[r2SCAN on r2SCAN+rVV10 geometries] 6-cation-layer free-standing (001) slab of C2/m θ-Al2O3, 2 HF adsorbed per side per 34 Å², (2×1) surface unit cell, indices of the 11.8 × 2.9 × 5.6 Å bulk cell (remark: not checked against measurements): surface energy γ (mean of both faces, relative to the crystal and free HF at 0 K) = -0.78 J m-2, energy relative to bulk corundum (α phase, R-3c) and isolated HF at 0 K = -83.3 meV per cation, energy of the crystal that it was cut from relative to the bulk α (corundum, R-3c) phase = 54.6 meV per cation, [E(slab + n HF) − E(bare slab) − n E(HF)]/n = -3.499 eV
[r2SCAN on r2SCAN+rVV10 geometries] substrate-free ZrO2 film 8 cation layers thick, cut parallel to the (110) plane of the monoclinic P21/c crystal, NH3 coverage of 1 per 39 Å² on each side (remark: not checked against measurements): surface energy γ (mean of both faces, relative to the crystal and free NH3 at 0 K) = 0.93 J m-2, E − E_ref (ref.: bulk monoclinic P21/c with isolated NH3 at 0 K) = 279.3 meV per cation, [E(slab + n NH3) − E(bare slab) − n E(NH3)]/n = -1.354 eV